| Compound | Symmetry | Case | Functional | Remark | Result |
|---|---|---|---|---|---|
| Pb₄RuP₄ | P1, No. 1 | - | r²SCAN | - | mass per unit volume 7.922 g/cm3; average nearest-neighbor distance 2.504 Å; a-axis lattice constant 5.615 Å; lattice constant b 6.391 Å; lattice parameter c 6.992 Å; mean Pb-site bond distance (CN = 4) 2.728 Å |
| Al₂Ru | I4/mmm, No. 139 | - | GGA-PBEsol | - | E_form -0.7 eV per atom |
| ordered Cs₀.₅Rb₀.₅Br₂ | C2/m, No. 12 | - | HSE | - | Cs–neighbour distance averaged over the 8 closest atoms 3.738 Å; Rb–neighbour distance averaged over the 8 closest atoms 3.663 Å |
| SnInAg₁₀ | C2/m, No. 12 | (001) biaxial strain, ε = +1.5% | r²SCAN | doubtful | N(E) within ~0.4 eV of E_F 0.255 states/eV per atom; strain energy per atom 0.625 meV per atom |
| ScAsS₂ | P1, No. 1 | - | rev-vdW-DF2 | - | directional harmonic mean hole mass ⟨1/m_h*⟩⁻¹ 0.911 m0 |
| Au₄ScY | C2/m, No. 12 | - | r²SCAN | - | N(E) within ~0.2 eV of E_F 0.347 states/eV per atom; Hill-averaged shear modulus G_H 46.40 GPa; VRH Young's modulus 123.0 GPa; ν_H 0.325; longitudinal wave velocity of the polycrystalline aggregate 3.712 km/s; polycrystalline shear wave velocity 1.889 km/s |
| TaZrCN | P63mc | - | HSE | - | E_form -1.1 eV per atom |
| BiHgLiF₆ | P3, No. 143 | -0.5% [0001] uniaxial strain | r²SCAN | - | a-axis lattice constant 5.801 Å; lattice parameter c 3.772 Å; mass per unit volume 8.014 g/cm3; average nearest-neighbor distance 2.176 Å; shortest F–X distance (X in the first shell) 2.096 Å; maximum distance from F to its first-shell neighbors 2.469 Å |
| TaAg₃Se₄ | P4̄3m, No. 215 | - | rMS-RPBEl | - | directional harmonic mean hole mass ⟨1/m_h*⟩⁻¹ 0.676 m0 |
| Pt₃Ba | R3̄m, No. 166 | -4.5% [112̄0] uniaxial strain | HSE | - | calculated energy band gap 0.0 eV |
| SnPbSSe | R3m, No. 160 | -0.8% [11̄00] uniaxial strain | GGA-PBEsol | - | calculated energy band gap 0.0 eV |
| AlInLi₂Se₂S₂ | C2, No. 5 | - | r²SCAN | - | average electron effective mass 0.34 m0 |
| Al₂Mo | Cmmm, No. 65 | lattice fixed to that of TaAl₂ | r²SCAN | - | N(E) within ~0.2 eV of E_F 0.715 states/eV per atom |
| CdCu₂SiSeSTe₂ | P1, No. 1 | - | MACE-MPA-0 (machine-learned potential) | - | atomic volume 25 Å3/atom |
| Cu₃K₂CsAs₂ | R3̄m, No. 166 | - | GGA-PBEsol | - | polycrystalline shear wave velocity 1.803 km/s; Debye temperature derived from elastic moduli 204.1 K |
| Zn₅Cd₂STe₆ | R3m, No. 160 | - | r²SCAN | - | directional harmonic mean hole mass ⟨1/m_h*⟩⁻¹ 0.317 m0 |
| Ga₂IClBr₄ | P1, No. 1 | - | rVV10 | - | directional harmonic mean hole mass ⟨1/m_h*⟩⁻¹ 1.068 m0; Hill-averaged shear modulus G_H 8.50 GPa; VRH Young's modulus 22.11 GPa; ν_H 0.301 |
| InZr₂N | R3̄m, No. 166 | lattice fixed to that of Ti₂InN | GGA-PBEsol | - | electron-phonon resistivity at 300 K 14 μΩ-cm |
| BAl4As4Sb | I-4m2 | - | r²SCAN | - | lowest Γ-point phonon frequency excluding acoustic modes (imaginary reported as negative) 61.61 cm^-1 |
| IrKTe₂ | P3̄m1, No. 164 | - | r²SCAN | without LO-TO splitting | highest-frequency Γ mode without LO–TO splitting 179 cm^-1 |
| K₂Rb₂OBr₂ | I4/mmm, No. 139 | - | HSE | - | a-axis lattice constant 5.225 Å; lattice parameter c 17.43 Å; mass per unit volume 2.966 g/cm3; average nearest-neighbor distance 2.910 Å |
| PtPdH₆ | R3̄, No. 148 | - | rSCAN | doubtful: it includes the strain energy of another functional's geometry | E_form 0.1 eV per atom |
| GaV₂Ta | P4/mmm, No. 123 | - | r²SCAN | - | phonon-limited basal-plane resistivity at 300 K 32.34 μΩ-cm; phonon-limited resistivity along the c axis at 300 K 29.36 μΩ-cm; EPC constant λ 0.315; electron mean free path at 300 K 5.073 nm |
| TaZrC | P2₁/m, No. 11 | - | optB88-vdW | - | atomic volume 15 Å3/atom |
| Al₂ZnZr | P4/mmm, No. 123 | - | SCAN | - | E_form -0.5 eV per atom |
| SrPbHf2S4O2 | Imm2 | - | r²SCAN | doubtful: the cell and its end members may not have kept one structure | E_mix (ref. SrPbHf₂O₆ and SrPbHf₂S₆, both Imm2) 4.045 meV per atom |
| Sr₂GeO₄ | Ama2, No. 40 | - | r2SCAN+D3(BJ) | - | lowest Γ-point phonon frequency excluding acoustic modes (imaginary reported as negative) 77.70 cm^-1; ε_∞ (isotropic average) 3.184; static refractive index n(0) averaged over directions 1.784 |
| ordered Mg₀.₅Zn₀.₅S | P4̄m2, No. 115 | biaxially strained by +2% in the (001) plane, cell otherwise fixed | DD-r2SCANH | - | calculated energy band gap 4.3 eV |
| IrRh₂V | P4/mmm, No. 123 | - | GGA-PBEsol | - | Debye temperature derived from elastic moduli 522.3 K |
| TiScSi | P4/nmm, No. 129 | - | DFT-LDA | - | N(E) within ~0.4 eV of E_F 0.950 states/eV per atom |
| Al₂Co₃Ge₂ | Immm, No. 71 | - | r2SCAN+rVV10 | - | N(E) within ~0.2 eV of E_F 0.407 states/eV per atom |
| Zn₄MgTe₂Se₃ | P1, No. 1 | - | GGA-PBEsol | - | largest normal-mode wavenumber at the simulation cell's Brillouin-zone center 286.8 cm^-1; E_mix (ref. MgZn₄Se₅ and MgZn₄Te₅, both I4̄) 17.05 meV per atom; directional harmonic mean hole mass ⟨1/m_h*⟩⁻¹ 0.270 m0 |